We ran rev-vdW-DF2//r2SCAN+rVV10 on the reaction Zr(C2H5)2* + F* + Zn(C2H5)2(g) → Zr(C2H5)3* + ZnF(C2H5)(g) at a top Zr atom (originally bonded to 6 F; already out on the surface, 6.4 Å from its lattice site) on fluorinated (-111) surface of monoclinic ZrO₂ with 18.0 F atoms per nm² (after surface restructuring, in a cell of 1.33 nm²) (remark: not checked against measurements; the last uptake includes an O atom's return to its site; the surface has many rebuilt forms, and lower ones may exist; the surface is metastable, as it has a lower form) and found that its ΔE_uptake of the ligand is 1.15 eV.